Compound	Symmetry	Case	Method	Remark	Result
cubic AsB	#216	interstitial F, [defect] = 1×10²⁰ cm⁻³, q = -1, ignoring scattering from mobile carriers	PBEsol (partly with r²SCAN force constants) + T-matrix and Boltzmann transport	the same calculation in r2SCAN missed its lab check on dopants that give free carriers	phonon thermal conductivity at 300 K including only the defect's force-constant perturbation and not its mass 319 W/mK
CHC/Ir(111) adsorption system	-	-	RPBE//rev-vdW-DF2	the same calculation in rev-vdW-DF2 missed its lab check	formation energy ΔE_f with respect to gaseous CH4 and H2 3.21 eV
monoclinic HfO2	#14	N replacing O adjacent to interstitial H, charge 0, on the O site with 3 Hf at 2.04 to 2.14 Å, atom: N with 1 H at 1.03 Å, 3 Hf at 2.11 to 2.19 Å and 2 O at 2.58 to 2.63 Å, part of the defect	PBEsol ΔSCF on r²SCAN geometries	such values missed their lab check	N 1s BE shift referenced to the nitrogen-on-oxygen defect with charge -1 0.98 eV
Y-doped polar orthorhombic HfO2 (Pca2₁) with Y on 6.25% of cation sites and charge-compensating vacancies on 1.56% of O sites	-	(001) film, in-plane biaxial strain +1%, a single quasi-random Hf30Y2O63 configuration	DFT (PBEsol)	not checked against measurements	calculated band-gap energy (counting any defect levels) 3.43 eV
amorphous InGaZnO4 generated with a cooling rate of 270 K/ps	-	O atom (bonded to 4 Zn; 3.91 Å from the defect) at interstitial H (charge +1; as a hydroxyl; nearest metals Zn at 2.4 Å, In at 2.6 Å, Ga at 2.6 Å, In at 2.8 Å and In at 2.9 Å)	r2SCAN meta-GGA	not checked against measurements; a learned potential made the glass; without the cell's charged background, about 0.2 eV higher per unit of positive charge; with the core hole its sign may differ	initial-state O 1s core-level binding energy shift relative to the O average in the defect-free film 0.33 eV; initial-state O 1s core-level binding energy shift relative to the same atom in the defect-free structure 0.04 eV
bare tetragonal W2N(001), of the β-Mo2N type	-	reaction H2 → H* + H* (on the surface's metal atoms), cell footprint 1.46 nm², gas pressure set to 10 Pa	transition-state theory on r²SCAN+rVV10	this method missed its lab check on barriers; the slab has a lower form	decadic logarithm of the reverse reaction rate constant, k in s⁻¹, at 250 °C 7.7; log10 of the reactive sticking coefficient at 250 °C 0.0
interstitial F at the Σ7 (321)[-111] symmetric tilt grain boundary in CsCl-type RuAl	-	1.00 nm² per solute atom	DFT (PBEsol)	not checked against measurements	free-surface minus interface segregation energy per solute atom (Rice-Wang, negative = embrittling), with the most stable site on either fracture surface -2.97 eV
Cu	Fm-3m	-	r²SCAN + spin-orbit coupling	not checked against measurements	G/A (ballistic) across (001) 1.10 ×10¹⁵ S/m²; G/A (ballistic) across (110) 1.17 ×10¹⁵ S/m²; G/A (ballistic) across (111) 1.11 ×10¹⁵ S/m²; mean ballistic G/A, averaged over all planes 1.14 ×10¹⁵ S/m²
bare α-Al2O3(0001)	-	O atom (bonded to C, and to Al of the surface) of intact adsorbed CF3COOH, coverage 0.73 per nm²	r²SCAN on r²SCAN+rVV10 geometries	at best metastable, as a reacted form is lower; a bond of the surface opens	Bader atomic charge q(O) in the electronic ground state -1.33 e; Bader charge of O with the core hole (hole charge included) -0.74 e; adsorbate's uptake of Bader electrons in response to core ionisation (overstates the charge transfer) 0.24
LuPtP	P-6m2	r2SCAN structure	HSE06 + Boltzmann transport with a constant mean free path	the same calculation in r2SCAN missed its lab check; the lattice has imaginary phonons at 295 K in one or more functionals	apparent carrier conc. n_Hall at 295 K (from magnitude of avg. R_H) 1.75 ×10²² cm⁻³; carrier Hall mobility normalised to a mean free path of 1 nm at 295 K 2.10 cm² V⁻¹ s⁻¹
pristine (0001) facet of β-phase Si3N4	-	intact adsorbed acetylacetone (enol), surface coverage 0.67 nm⁻²	r²SCAN on r²SCAN+rVV10 geometries	the surface is metastable, as it has a lower form; at best metastable, as a reacted form is lower	change in vacuum level on adsorption (after minus before) -1.03 eV
substitutional Cl on the Co sublattice at the Σ5 (310)/[001] STGB in fluorite CoSi2	-	0.89 nm² per solute atom	r2SCAN meta-GGA	not checked against measurements	E_seg,min (from a substitutional site in bulk CoSi2, negative if bound) -0.75 eV
AB-type thermal ALD of IrSi (A = Ir(CH2CHCH2)3, B = SiH2I2) on Si-terminated IrSi(011) (cell axes b < a < c)	-	doses: 10 Pa for 2 s then 100 Pa for 10 s, with 5 s purges	a mean-field microkinetic model on optB88-vdW//rev-vdW-DF2 (worse than guessing on published processes)	this model missed its lab check; growth from the precursor alone may be false; the model has no sink for the precursor's carbon, so any that stays limits growth; some by-products' volatility is assumed; self-limited growth, off the film's composition, with solid SiC favoured	net Ir growth per cycle at 200 °C 1.5 atoms/nm²; net Si growth per cycle at 200 °C 2.5 atoms/nm²
GeLuPd2	#62	crystal structure from r²SCAN, lattice constants ordered c < b < a	r²SCAN + Boltzmann transport with a constant mean free path	this method missed its lab check; the bands' parts of the mean Hall coefficient nearly cancel, so unequal scattering could change even its sign	apparent carrier conc. n_Hall at 295 K (from magnitude of avg. R_H) 1.22 ×10²² cm⁻³; carrier Hall mobility normalised to a mean free path of 1 nm at 295 K 1.59 cm² V⁻¹ s⁻¹
first intermediate in the aqueous cleavage of the Si-N bond of Si(OH)2-NH in the ring Si(OH)2NH(SiH2NH)3 (a cluster model of silicon nitride) by acid hydrolysis with H3O⁺	-	3 further explicit waters, etchant at 1 mol/L, associative path; at this point: adduct	B3LYP-D4/C-PCM	-	r(Si–N_leaving) 1.962 Å
O dangling bond (backed by one Hf) near the interface of amorphous HfO2 on monolayer WS2	-	d_int = 2.0 Å (in a-HfO2, from interface #1)	TASK	one site in one model; the same calculation in HSE06 missed its lab check	ε(+1/-1) − E_VBM (monolayer WS2) 0.02 eV